| compound | method | remark | energy of the configuration with broken surface bonds relative to the lowest-energy intact one [eV] |
|---|---|---|---|
| cluster of 6 iridium atoms on the (101) face of α-cristobalite SiO2 bearing 4.9 silicon-bound CH3 groups per square nanometer | r²SCAN+rVV10 | this method missed its lab check; reactions weren't searched for, so a lower one may exist | -1.31 |
| Ni_5 on NH-terminated TiN(111), NH filling every site of the next N layer | r²SCAN+rVV10 | an idealized termination; this method missed its lab check; reactions weren't searched for, so a lower one may exist | -1.25 |
| 6-atom Cu cluster on H-passivated Si(110) with one H per surface Si atom | r²SCAN+rVV10 | this method missed its lab check; reactions weren't searched for, so a lower one may exist | -3.54 |